First-principles data

DFT (r2SCAN) run on Cd2Hg2SSe3 (space group Pm), Br substituting for S, 1 in 4 finished: calculated energy gap between occupied and unoccupied states = 0.000 eV
B3LYP run on Au₃CsS₂ (space group P3̄m1, #164), phosphorus replacing sulfur, 1 out of 12 finished: calculated energy gap between occupied and unoccupied states = 1.724 eV, net spin magnetization integrated over the cell = 1 μB, largest atomic spin magnetic moment = 0.266 μB
hybrid DFT (HSE06) run on PbSn3Te4 (space group Cmmm), Cl substituting for Te (next to 2 Pb and 4 Sn), 1 in 16 finished: calculated energy gap between occupied and unoccupied states = 0.000 eV
HSEsol run on Bi3Te2S (space group P-3m1), V substituting for Bi (next to 3 S), 1 in 18 finished: calculated energy gap between occupied and unoccupied states = 0.105 eV, net spin magnetization integrated over the cell = 2 μB, largest atomic spin magnetic moment = 1.940 μB
SCAN+rVV10 run on AgIn₃Sb₂Te₂ (space group P4̄m2, #115), cadmium replacing indium (next to 2 Sb and 2 Te), 1 out of 12 finished: calculated energy gap between occupied and unoccupied states = 0.000 eV
rev-vdW-DF2 run on In₇P₅Sb₂ (space group P1, #1), tin replacing indium (site 1 of 7), 1 out of 14 finished: calculated energy gap between occupied and unoccupied states = 0.000 eV
evGW0@r²SCAN run on O₉Pb₂SrTi₃ (space group Pm, #6), neutral oxygen vacancy defect (site 6 of 9), simulation box of 30 atoms finished: calculated energy gap between occupied and unoccupied states = 2.300 eV
hybrid DFT (HSE06) run on Ba₂O₅Zr₂ (space group P4/mmm, #123) (remark: doubtful: the k-points may have missed a band edge, or a crossing of bands) finished: calculated energy gap between occupied and unoccupied states = 0.153 eV
HSEsol run on ordered In₀.₅Ga₀.₅S (space group P6₃mc, #186), neutral gallium vacancy defect, simulation box of 32 atoms finished: calculated energy gap between occupied and unoccupied states = 0.000 eV
GFN1-xTB (tight binding) run on PtS (space group P42/m), Ca substituting for Pt (site 3 of 3), 3.12% Ca finished: calculated energy gap between occupied and unoccupied states = 0.178 eV
rVV10 run on ordered GeS₀.₅Se₁.₅ (space group Cm, #8), arsenic replacing selenium (site 3 of 3), As doping level: 16.7% finished: calculated energy gap between occupied and unoccupied states = 0.107 eV
r²SCAN50 run on zinc-blende MgSe (space group F-43m), Ti substituting for Mg, 1 in 27 finished: calculated energy gap between occupied and unoccupied states = 5.305 eV, net spin magnetization integrated over the cell = 2 μB, largest atomic spin magnetic moment = 1.685 μB
DFT (r2SCAN) run on kesterite-type Cu₂GeTe₄Zn, cobalt replacing copper (site 2 of 2), 1 out of 10 (remark: doubtful: the moment doesn't fit the electron count, so bands are partly filled on this k-mesh) finished: calculated energy gap between occupied and unoccupied states = 0.000 eV
hybrid DFT (HSE06) run on ordered In₀.₅Ga₀.₅Sb (space group Pm, #6), neutral indium vacancy defect (site 3 of 3), simulation box of 24 atoms finished: calculated energy gap between occupied and unoccupied states = 0.000 eV
DD-RSH-CAM run on GaPSe₄ (space group P4̄2c, #112), tin replacing gallium, 1 out of 4 finished: calculated energy gap between occupied and unoccupied states = 0.940 eV, net spin magnetization integrated over the cell = 1 μB, largest atomic spin magnetic moment = 0.155 μB
r²SCAN+D3(BJ) run on ordered W₀.₅Mo₀.₅Se₁.₅Te₀.₅ (space group P3̄m1, #164), indium replacing tungsten, In doping level: 25% finished: calculated energy gap between occupied and unoccupied states = 0.000 eV
SG4 run on alpha-AgGaO2 (space group R-3m), Pb substituting for Ga, 1 in 13 finished: calculated energy gap between occupied and unoccupied states = 0.000 eV
DFT-PBEsol run on InO₃Y (space group P6₃cm, #185), tellurium replacing indium, 1 out of 6 finished: calculated energy gap between occupied and unoccupied states = 0.000 eV
DFT-PBEsol run on GaIn₅Sb₆ (space group Pmm2, #25), lead replacing indium (site 1 of 3), 1 out of 20 finished: calculated energy gap between occupied and unoccupied states = 0.000 eV
DFT (LDA) run on Ge₄Si₇Sn (space group P3m1, #156), arsenic replacing silicon (site 1 of 7), 1 out of 28 finished: calculated energy gap between occupied and unoccupied states = 0.000 eV
DFT-PBEsol run on FeLiO₄P (space group Cmcm, #63), neutral phosphorus antisite on the lithium site, simulation box of 28 atoms finished: calculated energy gap between occupied and unoccupied states = 0.134 eV
PBE0 run on Cd₄Hg₃S₆Se (space group R3m, #160), neutral selenium antisite on the sulfur site (site 1 of 6), simulation box of 42 atoms finished: calculated energy gap between occupied and unoccupied states = 1.299 eV
DFT-PBEsol run on Se₁₀Sn₂Ti₂Zr, neutral titanium vacancy defect in a sheet, simulation box of 30 atoms finished: calculated energy gap between occupied and unoccupied states = 0.000 eV
hybrid DFT (HSE06) run on Ge₅Ru₃Y₂ (space group C2/c, #15), silicon replacing germanium (4-fold site), 1 out of 20 finished: calculated energy gap between occupied and unoccupied states = 0.000 eV
MN15 run on AgCNO (space group Cmcm, #63), silicon replacing oxygen, Si doping level: 12.5% finished: calculated energy gap between occupied and unoccupied states = 2.472 eV, net spin magnetization integrated over the cell = 2 μB, largest atomic spin magnetic moment = 0.415 μB
DFT (r2SCAN) run on ordered InP₀.₄Sb₀.₆ (space group Cm, #8), tin replacing indium (site 3 of 5), 1 out of 15 finished: calculated energy gap between occupied and unoccupied states = 0.000 eV
vdW-DF3-opt2 run on vysotskite (PdS) (space group P4₂/m, #84), calcium replacing palladium (site 3 of 3), 1 out of 16 finished: calculated energy gap between occupied and unoccupied states = 0.088 eV
MVS run on CuO₃Si (space group P2₁/m, #11), tin replacing copper, 1 out of 6 (remark: not the ground state) finished: calculated energy gap between occupied and unoccupied states = 0.000 eV
hybrid DFT (HSE06) run on Ba₄O₁₂PbSn₃ (space group Im3̄m, #229), neutral interstitial lithium, simulation box of 40 atoms finished: calculated energy gap between occupied and unoccupied states = 0.000 eV
r²SCAN+rVV10 run on Ge₃Ru₂ (space group P4̄c2, #116), iron replacing germanium (5-fold site), 1 out of 24 (remark: doubtful: the moment doesn't fit the electron count, so bands are partly filled on this k-mesh) finished: calculated energy gap between occupied and unoccupied states = 0.000 eV
WC run on InAl3B2As6 (space group P1) finished: calculated energy gap between occupied and unoccupied states = 0.000 eV
hybrid DFT (HSE06) run on pyrite-type N₂Pd (space group Pa3̄, #205) finished: calculated energy gap between occupied and unoccupied states = 0.170 eV